Calculated properties

At the level of a mean-field microkinetic model on r2SCAN+rVV10//rev-vdW-DF2 (worse than guessing on published processes), thermal ALD of Pt on Pt(111) from Pt(MeCp)(CH3)3, then N2O (doses: 10 Pa for 2 s then 100 Pa for 10 s, with 5 s purges) (remark: this model missed its lab check; the model has no sink for the precursor's carbon, so any that stays limits growth; no growth of Pt, with solid C favoured; that may be false, as this functional puts deposition too far uphill) shows a net Pt growth per cycle (100 °C) of 0.00 atoms/nm², a net Pt growth per cycle (200 °C) of 0.00 atoms/nm² and a net Pt growth per cycle (300 °C) of 0.096 atoms/nm².

According to r²SCAN, a F substitutional on O in quartz-type germanium dioxide (spin state with total moment 1 μB for defect charge 0 and 0 μB for defect charge -1, metastable form of the defect at charge 0) (remark: one charge is never the lowest (negative U); it has rearranged away from the named sites; the carrier moves to other atoms on the way, and a lower barrier may exist; one vibration describes it poorly; from an extrapolated curve; such barriers missed their lab check, and real ones can be far lower) has a Marcus capture barrier (hole capture at charge -1) of 0.09 eV.